[PBE+D3(BJ)] monoclinic silicon disulfide (SiS2) in P21/c, +1.5% biaxial strain in the (100) plane, other dimensions held: lowest optical phonon at the zone centre (negative if imaginary) = 78.79 cm⁻¹